r2SCAN meta-GGA run on CsCl-type IrY finished: free-carrier plasma frequency = 3.70 eV, Fermi velocity v_F (rms) = 6.53 ×10⁵ m/s, ρλ = 27.8 ×10⁻¹⁶ Ω m²